the fourth intermediate in the aqueous cleavage of the Ge-N bond of GeF3-NHGe(OH)3 (a cluster model of the oxidised surface of a nitride of Ge) by acid hydrolysis with H3O⁺ (3 further explicit waters, etchant at 1 mol/L, associative path; at this point: adduct) was studied in ωB97M-V/SMD//B3LYP-D4, where its Ge-N Wiberg bond order (bond to the leaving group) equals 0.48, its intrinsic atomic orbital charge on the central Ge equals 1.81 e and its intrinsic atomic orbital charge on the leaving N equals -0.88 e.